DFT results

optB88-vdW run on HfNiSi4 in R-3m, (11-20) surface, 7.3 Å film finished: density of electronic states g(E) within roughly 0.2 eV on either side of the Fermi level = 0.437 states/eV per atom
PBE run on iron (Fe) in Fm-3m, (111) facet, thickness t = 5.9 Å (remark: doubtful) finished: density of electronic states g(E) within roughly 0.2 eV on either side of the Fermi level = 1.644 states/eV per atom
PBEsol run on Zr3CN(0001) slab in R-3, thickness t = 21.1 Å finished: density of electronic states g(E) within roughly 0.2 eV on either side of the Fermi level = 0.697 states/eV per atom
rev-vdW-DF2 run on HfTiS2Se2 in Pm (remark: doubtful) finished: density of electronic states g(E) within roughly 0.2 eV on either side of the Fermi level = 0.087 states/eV per atom
LDA run on NiZnSn2(11-20) slab in P-3m1, thickness t = 4.2 Å finished: density of electronic states g(E) within roughly 0.2 eV on either side of the Fermi level = 0.629 states/eV per atom
PBEsol run on TiClF in P63/mmc finished: density of electronic states g(E) within roughly 0.2 eV on either side of the Fermi level = 0.630 states/eV per atom, spin polarisation of the electronic states near the Fermi level = 60.78 %, maximum site-projected spin moment = 0.647 μB
PBE run on TiPtSiGe(010) slab in Pmc21, thickness t = 13.1 Å finished: density of electronic states g(E) within roughly 0.2 eV on either side of the Fermi level = 0.691 states/eV per atom
PBEsol run on CaMn2Ge2(100) slab in I4/mmm, thickness t = 5.9 Å finished: density of electronic states g(E) within roughly 0.2 eV on either side of the Fermi level = 0.653 states/eV per atom, spin polarisation of the electronic states near the Fermi level = -30.21 %, maximum site-projected spin moment = 2.821 μB
PBE run on cattierite (cobalt disulfide), (001) facet, thickness t = 10.8 Å finished: density of electronic states g(E) within roughly 0.2 eV on either side of the Fermi level = 0.556 states/eV per atom, maximum site-projected spin moment = 0.000 μB
PBE run on EuMnO2 in R-3m, (11-20) surface, 3.4 Å film (remark: not the ground state; doubtful) finished: density of electronic states g(E) within roughly 0.2 eV on either side of the Fermi level = 0.695 states/eV per atom, spin polarisation of the electronic states near the Fermi level = 77.64 %
PBEsol run on AgCd, (11-20) surface slab, approximately 8 Å thick, with Zn on the outermost Ag sites (remark: doubtful) finished: density of electronic states g(E) within roughly 0.2 eV on either side of the Fermi level = 0.320 states/eV per atom
PBE run on Ta3CN2(010) slab in Amm2, thickness t = 13.5 Å finished: density of electronic states g(E) within roughly 0.2 eV on either side of the Fermi level = 0.352 states/eV per atom
r²SCAN run on LaIrNiAs2(100) slab in P4/nmm, thickness t = 8.7 Å finished: density of electronic states g(E) within roughly 0.2 eV on either side of the Fermi level = 0.609 states/eV per atom
r²SCAN run on TaWMo3 in Cm, (010) surface, 8.9 Å film finished: density of electronic states g(E) within roughly 0.2 eV on either side of the Fermi level = 0.724 states/eV per atom
PBE run on PdNiSi2 in Pmn21, (010) surface, 10.7 Å film finished: density of electronic states g(E) within roughly 0.2 eV on either side of the Fermi level = 0.358 states/eV per atom
rev-vdW-DF2 run on ordered Hf0.5Zr0.5SeTe in C2/m finished: density of electronic states g(E) within roughly 0.2 eV on either side of the Fermi level = 0.151 states/eV per atom, G_VRH = 20.52 GPa, E_VRH = 49.70 GPa
r²SCAN run on SnGe in P-3m1 finished: density of electronic states g(E) within roughly 0.2 eV on either side of the Fermi level = 0.180 states/eV per atom, average v_F = 4.362 10⁵ m/s
PBEsol run on layered perovskite Sr2VO4(001) slab, thickness t = 12.8 Å finished: density of electronic states g(E) within roughly 0.2 eV on either side of the Fermi level = 0.373 states/eV per atom, spin polarisation of the electronic states near the Fermi level = 83.67 %, maximum site-projected spin moment = 0.695 μB
PBE run on TaVC2(11-20) slab in R-3m, thickness t = 9.2 Å finished: density of electronic states g(E) within roughly 0.2 eV on either side of the Fermi level = 0.472 states/eV per atom
PBE+D3(BJ) run on indium (In) in Cmce, (001) facet, thickness t = 5.1 Å (remark: doubtful) finished: density of electronic states g(E) within roughly 0.2 eV on either side of the Fermi level = 0.536 states/eV per atom
PBE run on NbWMo in Fmm2 finished: density of electronic states g(E) within roughly 0.2 eV on either side of the Fermi level = 0.496 states/eV per atom, average v_F = 7.768 10⁵ m/s
PBE run on NbIrGe(001) slab in Pnma, thickness t = 7.5 Å finished: density of electronic states g(E) within roughly 0.2 eV on either side of the Fermi level = 0.640 states/eV per atom
vdW-DF-cx run on SnSi2(110) slab in I4/mmm, thickness t = 11.8 Å (remark: doubtful: the k-mesh, or the interpolation on it, may be too coarse) finished: density of electronic states g(E) within roughly 0.2 eV on either side of the Fermi level = 0.421 states/eV per atom
PBE run on HfPtSi2 in Pmn21 finished: density of electronic states g(E) within roughly 0.2 eV on either side of the Fermi level = 0.290 states/eV per atom
PBE run on Heusler Co2MnSi(110) slab in Fm-3m, thickness t = 5.8 Å finished: density of electronic states g(E) within roughly 0.2 eV on either side of the Fermi level = 0.806 states/eV per atom, spin polarisation of the electronic states near the Fermi level = 13.07 %, maximum site-projected spin moment = 3.254 μB
AM05 run on TiFeS2 in P-3m1 finished: density of electronic states g(E) within roughly 0.2 eV on either side of the Fermi level = 0.800 states/eV per atom, average v_F = 2.251 10⁵ m/s, spin polarisation of the electronic states near the Fermi level = -56.78 %, maximum site-projected spin moment = 2.491 μB
LDA run on NiCdSn2, (10-10) surface slab, film thickness ~7 Å, plane indexed on the ordered lattice, Ga replacing the outermost Sn atoms finished: density of electronic states g(E) within roughly 0.2 eV on either side of the Fermi level = 0.417 states/eV per atom
PBE run on chromium monophosphide (CrP), (001) surface slab, approximately 9 Å thick, with As on the outermost P sites (remark: doubtful) finished: density of electronic states g(E) within roughly 0.2 eV on either side of the Fermi level = 0.741 states/eV per atom, spin polarisation of the electronic states near the Fermi level = -7.31 %, maximum site-projected spin moment = 1.652 μB
PBE run on hcp technetium(0001) slab in P63/mmc, thickness t = 8.8 Å finished: density of electronic states g(E) within roughly 0.2 eV on either side of the Fermi level = 0.726 states/eV per atom
PBE run on FeNiB2(100) slab in Pmn21, thickness t = 6.1 Å (remark: doubtful) finished: density of electronic states g(E) within roughly 0.2 eV on either side of the Fermi level = 0.528 states/eV per atom
r²SCAN run on MgPt2Al, (001) surface slab, approximately 10 Å thick, indexed in the unit cell of the ordered structure (remark: doubtful) finished: density of electronic states g(E) within roughly 0.2 eV on either side of the Fermi level = 0.376 states/eV per atom
LDA run on HfZrS3Te in Cm, sheet, 2 layers finished: density of electronic states g(E) within roughly 0.2 eV on either side of the Fermi level = 0.121 states/eV per atom